{"formula": "P4Ti", "sg": "Cmmm", "xc": "r2SCAN+D3(BJ)", "K0 [GPa]": 113}
{"formula": "Ag7Ni", "sg": "C2/m", "xc": "SevenNet-0 (machine-learned potential)", "K0 [GPa]": 99}
{"formula": "CuPd6", "sg": "R-3", "xc": "PET-MAD-S 1.6 (machine-learned potential)", "K0 [GPa]": 170}
{"formula": "CaCl4Mn", "sg": "P2/m", "xc": "r2SCAN+rVV10", "K0 [GPa]": 21}
{"formula": "BaFeLaO6Sn", "sg": "Pc", "xc": "HSE06 hybrid DFT", "remark": "not the ground state", "K0 [GPa]": 163}
{"formula": "MnPd6Ta", "sg": "P4/mmm", "case": "at 10 GPa", "xc": "HSE12", "K0 [GPa]": 231}
{"formula": "NbPt2W", "sg": "Cmmm", "case": "on the lattice of WMoPt2", "xc": "SevenNet-l3i5 (machine-learned potential)", "K0 [GPa]": 310}
{"formula": "Mn3CdGe2", "sg": "P6/mmm", "xc": "DFT-LDA", "K0 [GPa]": 107}
{"formula": "Bi3CuSe7Si", "sg": "P63", "xc": "PET-MAD-S 1.6+D3(BJ) (machine-learned potential)", "K0 [GPa]": 29}
{"formula": "MgOPPr", "sg": "R-3m", "xc": "MACE-MPA-0 (machine-learned potential)", "K0 [GPa]": 92}
{"formula": "AuC2GeHf4", "sg": "P-6m2", "xc": "PET-OMat-S (machine-learned potential)", "K0 [GPa]": 151}
{"formula": "BGa3P2Sb2", "sg": "Cm", "xc": "SevenNet-l3i5 (machine-learned potential)", "K0 [GPa]": 65}
{"formula": "CrPd9Sc2", "sg": "P4/mmm", "xc": "PET-OMat-S (machine-learned potential)", "K0 [GPa]": 136}
{"formula": "KHfTe2", "sg": "R3m", "xc": "DFT (PBEsol)", "K0 [GPa]": 38}
{"formula": "CdCs2O4Ti", "sg": "I-4", "xc": "MACE-MPA-0 (machine-learned potential)", "K0 [GPa]": 37}
{"formula": "Au2Bi2SbSn", "sg": "Cm", "xc": "HSE06 hybrid DFT", "remark": "doubtful: it relaxed to a cell whose proportions differ from the given one's by over 8%", "K0 [GPa]": 50}
{"formula": "INaO6Pt", "sg": "P312", "xc": "MACE-MPA-0 (machine-learned potential)", "K0 [GPa]": 45}
{"formula": "Cu2HgSiSeS2Te", "sg": "Cm", "xc": "SevenNet-l3i5 (machine-learned potential)", "K0 [GPa]": 55}
{"formula": "PtRhRu6", "sg": "P-6m2", "case": "on the lattice of RhCo6Pt", "xc": "DFT (PBEsol)", "K0 [GPa]": 687}
{"formula": "C4HfSiTa2", "sg": "P3m1", "xc": "HISS", "K0 [GPa]": 204}
{"formula": "Ge6SiO8", "sg": "F-43m", "xc": "SevenNet-0 (machine-learned potential)", "K0 [GPa]": 35}
{"formula": "CdLiRbSe2", "sg": "I-4m2", "xc": "r2SCAN meta-GGA", "K0 [GPa]": 25}
{"formula": "HfPSe", "sg": "Immm", "xc": "PET-OMat-S (machine-learned potential)", "K0 [GPa]": 105}
{"formula": "Al5CoPt4", "sg": "P4/mmm", "xc": "HSE06 hybrid DFT", "K0 [GPa]": 185}
{"formula": "BaPdPt2O6", "sg": "Cmmm", "xc": "r2SCAN meta-GGA", "K0 [GPa]": 183}
{"formula": "AlCo2Sc2", "sg": "Immm", "xc": "DFT (PBEsol)", "K0 [GPa]": 125}
{"formula": "CdPbSn2Te4", "sg": "I4/mmm", "xc": "SevenNet-0 (machine-learned potential)", "K0 [GPa]": 40}
{"formula": "TiFe2Si", "sg": "Fm-3m", "xc": "DFT-LDA", "K0 [GPa]": 267}
{"formula": "elpasolite Cs2F6InK", "xc": "DFT (PBEsol)", "K0 [GPa]": 35}
{"formula": "Au6GaZn", "sg": "P-6m2", "xc": "PET-OMAD-S (machine-learned potential)", "K0 [GPa]": 146}
{"formula": "Co3Pd5", "sg": "P2/m", "xc": "MACE-MPA-0 (machine-learned potential)", "remark": "not the ground state", "K0 [GPa]": 167}
{"formula": "MgAl2GeN4", "sg": "I-42m", "xc": "HSE06 hybrid DFT", "K0 [GPa]": 193}